According to r2SCAN meta-GGA, a-HfSiO4 with a crystalline RuW overlayer (remark: a learned potential made the glass) has a work function Φ of the detached electrode of 4.794 eV and an unrelaxed Wad of 1.789 J/m².